DFT results

With r²SCAN, we obtain for Sc2SbSe [R-3m, #166] a C11 of 132 GPa, a C12 of 37.9 GPa, a C13 of 55.7 GPa, a C33 of 124 GPa, a C44 of 63.3 GPa and a C14 of 18.0 GPa.
With r²SCAN, we obtain for half-Heusler ZrNiBi a C11 of 202 GPa, a C12 of 71.4 GPa and a C44 of 33.2 GPa.
With r²SCAN, we obtain for CoSe5 [P2/m, #10] a C44 of 27.6 GPa, a C55 of 28.7 GPa, a C66 of 36.3 GPa, a C15 of 0.7 GPa, a C25 of 19.8 GPa and a C35 of 16.4 GPa.
With r²SCAN, we obtain for Sc2PtSn2 [C2/m, #12] a C46 of 1.9 GPa.
Calculations on La3Pt4Ga7 [C2/m, #12] with r²SCAN yield a C44 of 34.7 GPa, a C55 of 30.3 GPa, a C66 of 28.2 GPa, a C15 of -1.9 GPa, a C25 of -14.6 GPa and a C35 of 1.2 GPa.
Calculations on BaYAgS3 [Cmcm] with r²SCAN yield a C44 of 14.4 GPa, a C55 of 30.0 GPa and a C66 of 37.9 GPa.
Calculations on Cu3MoTe4 [P-43m] with r²SCAN+rVV10 yield a C11 of 49.2 GPa, a C12 of 21.3 GPa and a C44 of 22.2 GPa.
Calculations on Cs2Pa3PuO12 [R-3m, #166] with r²SCAN yield a C11 of 126 GPa, a C12 of 46.8 GPa, a C13 of 33.9 GPa, a C33 of 152 GPa, a C44 of 31.6 GPa and a C14 of 4.6 GPa.
With r²SCAN+U, we obtain for La5NiRe3O16 [P-1, #2] a C11 of 238 GPa, a C12 of 123 GPa, a C13 of 119 GPa, a C22 of 236 GPa, a C23 of 123 GPa and a C33 of 198 GPa.
Calculations on MgTi3N4 [Cmmm, #65] with r²SCAN yield a C44 of 204 GPa, a C55 of 194 GPa and a C66 of 200 GPa.
With r²SCAN, we obtain for Zr3Ni4Bi2Sb2 [I-42m, #121] a C11 of 206 GPa, a C12 of 64.6 GPa, a C13 of 65.0 GPa, a C33 of 200 GPa, a C44 of 58.2 GPa and a C66 of 61.9 GPa.
Calculations on Na3Ni(CO3)(PO4) [P21/m] with r²SCAN+U yield a C46 of 1.0 GPa.